When the point defect Agᵢ in 4H-SiC is calculated with DD-RSH-CAM (remark: a lower state may be missing; this method missed its lab check on levels), the zero-phonon line for electron capture in charge state +2 is 2.81 eV, the lattice relaxation energy for electron capture by the +2 charge state is 0.55 eV, the mean phonon energy Eph for capture of an electron by the +2 charge state is 59 meV, the lower bound on the HR factor for electron capture at charge +2 is 9.2, the classical NMP barrier (e⁻ capture, initial charge state +2) is 2.34 eV and the emission maximum assuming radiative electron capture by a center of charge +2 is 2.26 eV.